DFT results

formula  space group  case  functional  effective mass of electrons [m_e]
Mg₆GeO₈  No. 225  (001) biaxial strain, ε = +1.6%  BLYP  0.37
Ba₂GaO₃Br  No. 129  using the Ba₂InO₃Br cell parameters  optB88-vdW  0.31